First-principles data

According to DFT-LDA, an 8-layer stack of BN in Ab Bc Ca Ab Bc Ca Ab Bc stacking (sites lettered from the bottom, anions in capitals) (remark: not checked against measurements) has a ΔV (electrostatic potential averaged over atomic sites, layer 2 − layer 1, counted from the bottom) of 163.2 mV, a ΔV (electrostatic potential averaged over atomic sites, layer 3 − layer 2, counted from the bottom) of 147.8 mV, a ΔV (electrostatic potential averaged over atomic sites, layer 4 − layer 3, counted from the bottom) of 147.8 mV, a ΔV (electrostatic potential averaged over atomic sites, layer 5 − layer 4, counted from the bottom) of 147.8 mV, a ΔV (electrostatic potential averaged over atomic sites, layer 6 − layer 5, counted from the bottom) of 147.7 mV and a ΔV (electrostatic potential averaged over atomic sites, layer 7 − layer 6, counted from the bottom) of 147.6 mV.

According to rev-vdW-DF2, 4L WS2 (AbA/BcB/AbA/BcB) (sites lettered from the bottom, anions in capitals) (remark: not checked against measurements) has a ΔV (electrostatic potential averaged over atomic sites, layer 2 − layer 1, counted from the bottom) of -51.4 mV, a ΔV (electrostatic potential averaged over atomic sites, layer 3 − layer 2, counted from the bottom) of 59.9 mV and a ΔV (electrostatic potential averaged over atomic sites, layer 4 − layer 3, counted from the bottom) of -68.4 mV.